Calculated properties

Task: estimate the optB86b-vdW on r²SCAN geometries result for Mo diffusion via vacancies in TiSi (space group Pnma, no. 62) (on the Ti site, paired with a V_Ti, axes b < c < a) (remark: the same calculation in r2SCAN missed its lab check).
Answer: Ea for diffusion at constant cv 3.49 eV